Calculated properties

Formula  Space group  Case  Functional  Remark  CBM effective mass [m₀]
Sn3GeSi2N8  Pm  -  GLLB-SC  -  0.27
MgHg2Te3  I-4m2  -  GGA-PBEsol  doubtful: the gap is so narrow that the bands may be inverted  0.02
BaSrSnTiO6  Pmmm  -  GGA-PBEsol  -  0.40
barium zirconate (BaZrO3)  I4/mcm  -  GGA-PBEsol  -  0.50
Zn3Pb2SiCl18  -  sheet  LDA  -  1.13
WMoO6  Pmc21  two-dimensional crystal, 1 layer  rev-vdW-DF2  -  0.50
HgInGaSe4  C2  -  GGA-PBE  -  0.11
Al5PAs3Sb  Imm2  -  GGA-PBEsol  -  0.20
ZnSnPAs  Cc  -  GLLB-SC  -  0.04
Nb2SeS3Br4  Cm  -  PBE+D3(BJ)  -  1.29
H4MnO2BrCl  Cm  -  GGA-PBEsol  not the ground state; doubtful  2.06
β-gallium selenide  P63/mmc  two-dimensional crystal, 1 layer  PBE+D3(BJ)  -  0.16
Bi2Sb4Se6Te3  C2/m  two-dimensional crystal, 1 layer  PBEsol+D3(BJ)  -  0.10
Sc2Al3InN6  Cm  -  vdW-DF-cx  -  0.55
La3ScCo4Te4  P-43m  -  GGA-PBE  -  0.65
MgZnGe2O6  Cm  -  GGA-PBEsol  -  0.30
B3PN2  Cmc21  -  LDA  -  0.39
BaPbHfZrO6  Pmmm  -  GGA-PBE  doubtful  0.65
Mg3CdSSeTe2  Pmm2  -  GGA-PBEsol  -  0.18
YSc2Al2N5  Immm  -  GGA-PBEsol  -  0.31
Ba3Zr2SnO9  Cmmm  -  PBE+U  doubtful  0.64
YSc3AlN5  Imm2  -  GGA-PBE  doubtful: the gap is so narrow that the bands may be inverted  0.27
Sr3ZrHf2O9  Cmmm  -  r²SCAN  -  0.51
Zn2CdHgSe4  P-42m  -  r²SCAN  -  0.07
alpha-cesium chloride  -  -  r²SCAN  -  0.57
ScGa2Al3N6  Cm  -  LDA  -  0.44
CdI2-type MgI2  P-3m1  sheet, 3 layers  PW91  doubtful: the result may have an error that comes from the set-up or the analysis  0.41
InAlO3  R32  -  r²SCAN  -  0.29
In3Ga2P5  I-4m2  -  PBE+D3  -  0.06
Janus SnSSe  P3m1  sheet, 2 layers  PBE+D3(BJ)  -  0.34
ZrNI  R-3m  sheet, 2 layers  r²SCAN+rVV10  -  0.57
SrPb2MgNb2O9  P-3m1  -  PW91  -  0.67